Calculated properties

Task: estimate the SevenNet-0 (machine-learned potential) result for Pb$_{2}$SnS$_{2}$Se (P3m1, No. 156).
Answer: formation energy -0.5 eV per atom